Calculated properties

HSE run on zinc-blende SiGe, Rh substituting for Si, ordered compound, not a random alloy, M_tot(q = +1) = 0 μB, M_tot(q = 0) = 1 μB (remark: the same atoms are lower as another defect; such energies were too low in their lab check) finished: vertical transition energy for radiative electron capture, initial charge state +1 = 0.47 eV, vertical optical ionization energy, electron to the conduction band, initial charge state 0 = 0.76 eV, vertical PL energy, valence band hole captured by the defect at q = 0 = 0.33 eV, vertical excitation energy from the VBM to the defect level, initial charge state +1 = 0.62 eV
HSE run on monoclinic ZrO2 (P21/c), Ru on Zr's site, net spin 0 μB at charge -2 and 1 μB at charge -3 (remark: a lower electronic state was found; one charge is never the lowest (negative U); the host also self-traps holes; such energies were too low in their lab check) finished: vertical PL energy, valence band hole captured by the defect at q = -3 = 2.60 eV
DD-r²SCAN run on monoclinic Ga2O3, O vacancy, O site, CN = 3 (Ga), d_avg = 1.91 Å, M = 1 μB (q = +1), 0 μB (q = 0), metastable at q = 0 (remark: one charge is never the lowest (negative U); the host also self-traps holes; such values missed their lab check) finished: vertical PL energy, valence band hole captured by the defect at q = 0 = 2.18 eV, vertical excitation energy from the VBM to the defect level, initial charge state +1 = 4.92 eV
HISS run on monoclinic HfO2 (No. 14), Se substituting for O, at the O site with 3 Hf neighbors (average distance 2.08 Å), spin moment 1 μB in the +3 charge state and 0 μB in the +2 charge state (remark: it has rearranged away from the named sites; one charge is never the lowest (negative U); the host also self-traps holes; such values missed their lab check) finished: vertical PL energy, valence band hole captured by the defect at q = +2 = 0.43 eV, vertical excitation energy from the VBM to the defect level, initial charge state +3 = 2.91 eV
HSE run on wurtzite AlN (No. 186), C substituting for N, net spin moment: 0 μB for charge +5, 1 μB for charge +4, metastable defect configuration for charge +4 (remark: it has rearranged away from the named sites; an unsure charge correction; such energies were too low in their lab check) finished: vertical transition energy for radiative electron capture, initial charge state +5 = 4.07 eV, vertical excitation energy from the VBM to the defect level, initial charge state +5 = 1.52 eV
DD-r²SCAN run on diamond cubic Si, interstitial N atom, net spin moment: 1 μB for charge 0, 0 μB for charge -1, metastable defect configuration for charge 0 (remark: such values missed their lab check) finished: vertical transition energy for radiative electron capture, initial charge state 0 = 0.66 eV, vertical optical ionization energy, electron to the conduction band, initial charge state -1 = 0.92 eV, vertical PL energy, valence band hole captured by the defect at q = -1 = 0.23 eV, vertical excitation energy from the VBM to the defect level, initial charge state 0 = 0.48 eV
r²SCAN run on beta-Si3N4 (P63/m), Ir on Si's site, net spin 0 μB at charge +1 and 1 μB at charge 0 (remark: such energies were too low in their lab check) finished: vertical transition energy for radiative electron capture, initial charge state +1 = 3.11 eV, vertical optical ionization energy, electron to the conduction band, initial charge state 0 = 4.49 eV, vertical PL energy, valence band hole captured by the defect at q = 0 = 0.50 eV, vertical excitation energy from the VBM to the defect level, initial charge state +1 = 1.88 eV
r²SCAN run on α-quartz SiO2 (No. 154), As substituting for O, net spin moment: 1 μB for charge +2, 0 μB for charge +1, metastable defect configuration for charge +2 (remark: the spin is unsure; a lower state was found; such energies were too low in their lab check) finished: vertical transition energy for radiative electron capture, initial charge state +2 = 4.83 eV, vertical excitation energy from the VBM to the defect level, initial charge state +2 = 1.78 eV